* CsRbTl2Hg2S4 (P2): DFT-LDA (remark: doubtful: it includes the strain energy of another functional's geometry) energy of mixing ΔE_mix (reference states: CsTlHgS2 and RbTlHgS2, both in space group P2/c) 1.554 meV per atom